Computed values

## hafnium-doped wurtzite Al₀.₇₅Sc₀.₂₅N (6.25% of the cation sites) with 2.08% compensating cation vacancies, (0001) film at +1% biaxial strain, one quasi-random Al32Sc12Hf3N48 cell, uniform polarization reversal through the layered hexagonal structure
DFT (r2SCAN) results
remark: not checked against measurements
polarisation switching barrier: 155.8 meV per formula unit
energy offset of the reversed-polarization state from the starting state, without dopant migration: 8.6 meV per formula unit
½ΔP on switching, c-axis component: 95.8 μC cm⁻²

## gas-phase reaction Si(CH3)3(NHSi(CH3)3) + SiCl(OSiH3)3 → SiCl(CH3)3 + Si(CH3)3(NHSi(OSiH3)3), second reactant: a molecular model of a chloride; surface modeled: silica
transition-state theory with Eckart tunneling on PW6B95-D3(BJ)//ωB97X-D3(BJ) results
remark: not checked against measurements; part of the path wasn't followed, so the barrier may be higher
log10 k_HPL at 100 °C (k in cm³/molecule/s): -28.3
log10 k_HPL at 200 °C (k in cm³/molecule/s): -26.3
log10 k_HPL at 300 °C (k in cm³/molecule/s): -24.9
log10 k_HPL at 400 °C (k in cm³/molecule/s): -23.9

## Si–N bond cleavage by F⁻ in the silicon nitride cluster model SiF₃-NHSiH₃ in aqueous solution, 4 further explicit waters, etchant at 1 mol/L, associative path
ωB97M-V/C-PCM//B3LYP-D4 results
remark: this method missed its lab check; the change with temperature is unreliable; ωB97M-V's Si-N barriers are far below those from measured etch rates
lg(k/s⁻¹) per bond from Eyring theory at 80 °C and c(etchant) = 1 mol/L: 6.5

## NbC (Fm-3m), additional atom of indium, having taken the site of one C, which it pushed off
DFT (r2SCAN) results
partial charge on indium from Bader analysis: -0.16 e
In magnetic moment: 0 μ_B
relaxation volume: 25.1 Å³
d_min(In-C): 2.16 Å
d_min(In-Nb): 2.51 Å

## Si₄O₅N₂ (amorphous), reaction Si-N + HCl → Si-Cl + H-N of one molecule with one Si-N bond, at one 1.73 Å bond picked as typical, with the attacked Si bonded to 2 O and 2 N, and the leaving N to 3 Si at angles of 123° and 125° to the bond
r²SCAN on r²SCAN+rVV10 geometries results
remark: the same calculation in r2SCAN+rVV10 missed its lab check on reaction energies; a learned potential made the glass; the attacked bond doesn't fully break
ΔEr with respect to the isolated gas molecule and the empty glass host (exothermic if < 0): 0.66 eV

## IrAl (Pm-3m), Pd diffusing by the vacancy mechanism, on Ir's site, paired with a vacancy of Ir
PBEsol on r²SCAN geometries results
remark: not checked against measurements; an upper bound; activation energies built on it missed their lab check
migration barrier in all three dimensions: 4.65 eV
highest transition-state energy among the impurity hops, referenced to the ground-state impurity–vacancy complex: 2.94 eV

## amorphous In-Ga-Zn oxide (In:Ga:Zn = 2:1:3), In atom (bonded to 4 O and 1 H; to 5 O without the defect; 1.84 Å from the defect) at an O vacancy holding one H (charge +1; as H on metal; the missing O was bonded to 2 In and 2 Zn; nearest metals Zn at 1.8 Å, In at 2.0 Å, In at 2.5 Å, Zn at 2.7 Å and In at 3.5 Å)
HSE06 on r²SCAN geometries results
remark: such values missed their lab check, which had only other elements; a learned potential made the glass
indium-115 quadrupolar coupling C_Q: 182 MHz

## Pt (Fm-3m), interstitial I, under 1 bar each of HI and H2, if no compound forms
RPBE on rescaled r²SCAN geometries results
remark: not checked against measurements; run without spin, though r2SCAN would give the crystal moments; the small cell strains the interstitial, raising its energy
log10 of the iodine solubility (atoms per host atom) at 100 °C: -102.0
log10 of the iodine solubility (atoms per host atom) at 400 °C: -58.7
log10 of the iodine solubility (atoms per host atom) at 800 °C: -38.5